DFT results

Q: What does hybrid DFT (HSE06) give for Ir4Sb3AsSe4 (space group R3) (remark: doubtful: it includes the strain energy of another functional's geometry)?
A: The ΔH_mix relative to IrSbSe (P213) and IrAsSe (P213) is 22.20 meV atom⁻¹.